Calculated properties

Q: What does optB88-vdW//rev-vdW-DF2 give for CF2(ads) → CF(ads) + F(ads) on the Ru(0001) surface (remark: the same calculation in rev-vdW-DF2 missed its lab check)?
A: The forward activation barrier from the adsorbed reactant is 0.07 eV.

Task: estimate the rev-vdW-DF2 result for Mo(PF2)2(PF3)3* → Mo(PF2)(PF3)3* + PF2* on Mo(110) (remark: this method missed its lab check; a bond is so stretched that an adsorbate may be little more than its pieces; the path may not begin at the reactant's pose).
Answer: forward activation barrier from the adsorbed reactant 0.36 eV